Calculated properties

According to MVS, V2CoAuNi8 (#115) (remark: doubtful) has an electronic DOS in a window of about ±0.4 eV centered on the Fermi energy of 1.070 states/eV per atom, a spin polarization near the Fermi level of -50.57 % and a largest local magnetic moment (spin contribution) of 1.992 μB.
According to DFT-PBEsol, Fe8GaGe2 (#71) (remark: doubtful: it relaxed to a cell whose proportions differ from the given one's by over 8%) has an electronic DOS in a window of about ±0.4 eV centered on the Fermi energy of 0.821 states/eV per atom, a spin polarization near the Fermi level of -48.15 %, a Voigt–Reuss–Hill shear modulus of 63.47 GPa, a Young's modulus (Voigt–Reuss–Hill average) of 170.2 GPa, a largest local magnetic moment (spin contribution) of 2.338 μB and a Hill-averaged Poisson ratio of 0.341.
According to rev-vdW-DF2, Sb3Ga3N5As (#156) (P = 3 GPa) has an electronic DOS in a window of about ±0.4 eV centered on the Fermi energy of 0.265 states/eV per atom.
According to MS0, GdCo2Ge2 (#139) has an electronic DOS in a window of about ±0.4 eV centered on the Fermi energy of 0.397 states/eV per atom and a largest local magnetic moment (spin contribution) of 6.938 μB.
At the DFT-PBEsol level, HfAs2 (Pnma) shows an electronic DOS in a window of about ±0.4 eV centered on the Fermi energy of 0.154 states/eV per atom.
According to TM, BaLuP2O8 (#164) has an electronic DOS in a window of about ±0.4 eV centered on the Fermi energy of 0.784 states/eV per atom.
According to DFT-PBEsol, La3Cu (#62) ((001) in-plane biaxial strain of +1.5%, no out-of-plane cell relaxation) has an electronic DOS in a window of about ±0.4 eV centered on the Fermi energy of 1.335 states/eV per atom, an E_strained − E_unstrained of 3.539 meV per atom and a mean in-plane stress (negative in compression) of 1.227 GPa.
At the r2SCAN+D3(BJ) level, ZrW2MoSe3S5 (Pm) (+0.5% uniaxial strain along [100]) shows an electronic DOS in a window of about ±0.4 eV centered on the Fermi energy of 0.250 states/eV per atom, an E_strained − E_unstrained of 0.244 meV per atom and an applied uniaxial stress (σ > 0 for tension) of 0.898 GPa.
According to r2SCAN+SOC, Ag7AuIn2Sb (Cm) has an electronic DOS in a window of about ±0.4 eV centered on the Fermi energy of 0.287 states/eV per atom.
At the vdW-DF3-opt1 level, Ru5NiAl6 (#65) shows an electronic DOS in a window of about ±0.4 eV centered on the Fermi energy of 0.609 states/eV per atom.
According to HISS, Sc2Cu9Ga (P4/mmm) (on the lattice of Sc2Co9Ga) has an electronic DOS in a window of about ±0.4 eV centered on the Fermi energy of 0.382 states/eV per atom.
At the r2SCAN+SOC level, AlTa2W8 (C2/m) shows an electronic DOS in a window of about ±0.4 eV centered on the Fermi energy of 0.504 states/eV per atom.